1. Hf4Nb5B2C8 (space group R-3m): r2SCAN ρ 9.94 g/cm^3, formation energy ΔEcp relative to the most competing phases -1 meV/atom, atomization energy per atom 7.76 eV/atom, N(EF) 0.28 per eV per atom
2. chalcopyrite ZnSiAs₂ (space group No. 122): PBEsol ρ 4.75 g/cm^3 [experiment: density 4.7 g/cm³ (chalcopyrite)]